1. RbAlF4 (001) covered by ZrTe2 (0001): r²SCAN+rVV10 closest atomic contact across the interface 3.75 Å, interface dipole (ID) 0.297 eV
2. NaCl (100) covered by TaSi2 (10-10): r²SCAN+rVV10 closest atomic contact across the interface 2.54 Å, interface dipole (ID) 1.37 eV
3. SiO2 (001) [P41212] covered by BaS3 (001): r²SCAN+rVV10 closest atomic contact across the interface 2.12 Å
4. GeSe (100) covered by V2AlC (0001): r²SCAN+rVV10 closest atomic contact across the interface 2.42 Å, interface dipole (ID) 1.27 eV
5. CaGeN2 (001) covered by CoB (210): r²SCAN+rVV10 closest atomic contact across the interface 1.43 Å, interface dipole (ID) 1.79 eV
6. Ag2SiS3 (001) covered by LaBi (100): r²SCAN+rVV10 closest atomic contact across the interface 2.79 Å, interface dipole (ID) -0.597 eV
7. TeO2 (100) covered by Nb3Au (100): r²SCAN+rVV10 closest atomic contact across the interface 1.83 Å, interface dipole (ID) 0.373 eV
8. SrZnO2 (100) covered by Ag (100), coincidence cell 4: r²SCAN+rVV10 closest atomic contact across the interface 2.38 Å, interface dipole (ID) 0.491 eV
9. P63/mmc NiSb(10-10) on P63/mmc BN(0001): r²SCAN+rVV10 closest atomic contact across the interface 3.46 Å, interface dipole (ID) 0.437 eV
10. Cu3TaS4 (110) covered by tetragonal MoO2 (100), coincidence cell 2: r²SCAN+rVV10 closest atomic contact across the interface 1.85 Å, interface dipole (ID) 1.14 eV
11. Ge2As2Te5 (0001) covered by Pt (111): r²SCAN+rVV10 closest atomic contact across the interface 2.54 Å, interface dipole (ID) 1.32 eV
12. AlF3 (10-14) covered by Mo3Ga (110), coincidence cell 2: r²SCAN+rVV10 closest atomic contact across the interface 2.22 Å, interface dipole (ID) -2.48 eV
13. BaAgP (10-10) covered by BaMoO3 (100): r²SCAN+rVV10 closest atomic contact across the interface 2.22 Å, interface dipole (ID) -0.0958 eV
14. P-3m1 Ti2O(0001) on Fd-3m LaNi2(111): r²SCAN+rVV10 closest atomic contact across the interface 2.59 Å, work function of Ti2O minus that of LaNi2 1.28 eV
15. Si3Ge (210) [diamond structure (310)] covered by WC (10-10): r²SCAN+rVV10 closest atomic contact across the interface 1.86 Å, interface dipole (ID) 1.00 eV
16. ScNbO4 (010) covered by ZrB2 (10-11): r²SCAN+rVV10 closest atomic contact across the interface 1.45 Å, interface dipole (ID) 0.207 eV
17. Bi4Si3O12 (100) covered by Ta2N (10-10): r²SCAN+rVV10 closest atomic contact across the interface 1.91 Å, interface dipole (ID) -0.600 eV
18. MgAl2Se4 (0001) covered by CoSi2 (111), coincidence cell 2: r²SCAN+rVV10 closest atomic contact across the interface 3.56 Å, interface dipole (ID) 0.390 eV
19. tetragonal HfO2 (101) covered by NdMg2 (111): r²SCAN+rVV10 closest atomic contact across the interface 2.04 Å, interface dipole (ID) -0.378 eV
20. ZnTe (110) covered by Ta2N (11-2-1): r²SCAN+rVV10 closest atomic contact across the interface 2.69 Å, interface dipole (ID) 0.126 eV
21. trigonal SiO2 (10-10) covered by PdF4 (100): r²SCAN+rVV10 closest atomic contact across the interface 1.56 Å
22. I4/mcm V5Si3(100) on Fm-3m CaO(100): r²SCAN+rVV10 closest atomic contact across the interface 2.02 Å, interface dipole (ID) 2.76 eV
23. Cu2CdSiS4 (010) covered by TiSi (001): r²SCAN+rVV10 closest atomic contact across the interface 2.50 Å, interface dipole (ID) -0.647 eV
24. GeS (001) covered by Au (110), coincidence cell 3: r²SCAN+rVV10 closest atomic contact across the interface 2.46 Å, interface dipole (ID) 0.259 eV